First-principles data

the (111) intermetallic Y2CoIn8 surface in P4/mmm was studied in r²SCAN, where its γ_surf equals 0.94 J/m^2.

the (0001) intermetallic KBaGa surface in P-3m1 was studied in GGA-PBEsol, where its γ_surf equals 0.12 J/m^2.

The (100) surface of Sc4Se3S in Pm-3m was studied in r²SCAN, where its γ_surf equals 0.45 J/m^2.

The (101) surface plane of Ca3In2O6 (calcium indium oxide) in Pbam was studied in r²SCAN, where its γ_surf equals 1.34 J/m^2.

Within r²SCAN+rVV10, the (001) surface of Si2BP in I-42d is found to have a γ_surf of 1.92 J/m^2.

The (11-23) surface of Ag3Mg2SbO6 in R-3c was studied in r²SCAN (remark: may be polar), where its γ_surf equals 1.26 J/m^2.

the (301) intermetallic In5Bi3 surface in I4/mcm was studied in r²SCAN+rVV10, where its γ_surf equals 0.51 J/m^2.

The (210) surface of NdAg8Zn4 in I4/mmm was studied in r²SCAN, where its γ_surf equals 1.10 J/m^2.

Within r²SCAN, the (211) surface plane of TaMo2B2 (tantalum molybdenum boride) in P4/mbm is found to have a γ_surf of 2.83 J/m^2.

Within r²SCAN, the (010) intermetallic PdCu4 surface in Cmmm is found to have a γ_surf of 1.72 J/m^2.

Within r²SCAN+rVV10, the (100) intermetallic ScPt2In2 surface in Pmmn is found to have a γ_surf of 1.34 J/m^2.

Within r²SCAN, the (111) ordered InSb0.875As0.125 surface in F-43m is found to have a γ_surf of 0.55 J/m^2.

The (001) surface plane of CaY2O4 (calcium yttrium oxide) in Pnma was studied in r²SCAN, where its γ_surf equals 0.92 J/m^2.

The (0001) surface of PbTaS2 in P63/mmc was studied in r²SCAN, where its γ_surf equals 0.40 J/m^2.

Within GGA-PBEsol, the (01-18) intermetallic Y3Rh4Hg surface in R-3m is found to have a γ_surf of 1.46 J/m^2.

The (110) surface plane of Na2Pd6B (sodium palladium boride) in Fm-3m was studied in r²SCAN, where its γ_surf equals 1.29 J/m^2.

Within r²SCAN, the (112) intermetallic Co3Pt8 surface in C2/m is found to have a γ_surf of 1.87 J/m^2.

Within r²SCAN, the (110) surface plane of CuNpTe2 (copper neptunium telluride) in P21/c is found to have a γ_surf of 0.44 J/m^2.

Within r²SCAN+rVV10, the (001) surface plane of KCuZnTe2 (potassium copper zinc telluride) in I-4m2 is found to have a γ_surf of 0.34 J/m^2.

Within r²SCAN, the (001) surface plane of Th4Ni2C5 (thorium nickel carbide) in Pmmm (spin-unpolarized) is found to have a γ_surf of 1.34 J/m^2.

The (011) surface of YRh4Ge2 in Pnma was studied in r²SCAN, where its γ_surf equals 1.74 J/m^2.

the (001) Zn2Sn2SbAs3 surface in C2 was studied in r²SCAN+rVV10, where its γ_surf equals 0.72 J/m^2.

the (10-17) intermetallic Hf2ZrCo9 surface in R-3m was studied in r²SCAN, where its γ_surf equals 2.50 J/m^2.

Within r²SCAN+U, the (111) surface of CuCdVO4 in Cmcm is found to have a γ_surf of 0.72 J/m^2.

Within r²SCAN+rVV10, the (213) surface plane of Li2BeI4 (lithium beryllium iodide) in I-42m is found to have a γ_surf of 0.26 J/m^2.

the (0001) hcp Mg surface was studied in r²SCAN, where its γ_surf equals 0.61 J/m^2. As measured, Mg (P63/mmc) has a mean surface energy of 0.79 J/m².

Within r²SCAN+rVV10, the (102) surface of LaAsTe in Pnma (remark: may be polar) is found to have a γ_surf of 0.86 J/m^2.

Within r²SCAN+rVV10, the (001) B2F4 surface in P21/c is found to have a γ_surf of 0.18 J/m^2.

Within r²SCAN, the (113) intermetallic RbAu3Sn4 surface in P4/mmm is found to have a γ_surf of 0.41 J/m^2.

The (100) surface plane of In2AlP3 (indium aluminum phosphide) in I-4m2 was studied in r²SCAN, where its γ_surf equals 0.81 J/m^2.

Within r²SCAN, the (130) surface of Ce3GeTe2 in C2/m is found to have a γ_surf of 0.91 J/m^2.

Within r²SCAN+rVV10, the (310) CsPbPS4 surface in Pnma is found to have a γ_surf of 0.29 J/m^2.